1. free-standing Hf0.5Zr0.5O2 slab (parent phase: polar orthorhombic Pca21, orientation: (101), cation layers: 12), polarization along c, alternating Hf and Zr planes, 1×2 supercell, 1 O²⁻ moved from the negative to the positive surface per 74 Å² cell: r2SCAN+rVV10 (remark: not checked against measurements) bulk-referenced out-of-plane strain between cation planes 1 and 2 (labeled from the face with positive bound polarization charge) -11.7 %, bulk-referenced out-of-plane strain between cation planes 2 and 3 (labeled from the face with positive bound polarization charge) 5.2 %, bulk-referenced out-of-plane strain between cation planes 3 and 4 (labeled from the face with positive bound polarization charge) -3.9 %, bulk-referenced out-of-plane strain between cation planes 4 and 5 (labeled from the face with positive bound polarization charge) -0.3 %, bulk-referenced out-of-plane strain between cation planes 5 and 6 (labeled from the face with positive bound polarization charge) 0.4 %, bulk-referenced out-of-plane strain between cation planes 6 and 7 (labeled from the face with positive bound polarization charge) -0.3 %
2. M-phase (P21/c) HfO2 (110) film with 8 layers of metal ions and vacuum on both sides, NH substituted for O on both faces, 3 per face per 38 Å² cell: r2SCAN+rVV10 (remark: not checked against measurements) cation interlayer relaxation Δd_1,2 vs. bulk (counted from the surface inward, top and bottom averaged) -10.3 %, cation interlayer relaxation Δd_2,3 vs. bulk (counted from the surface inward, top and bottom averaged) 2.0 %, cation interlayer relaxation Δd_3,4 vs. bulk (counted from the surface inward, top and bottom averaged) -2.4 %, cation interlayer relaxation Δd_4,5 vs. bulk (counted from the surface inward, top and bottom averaged) 1.4 %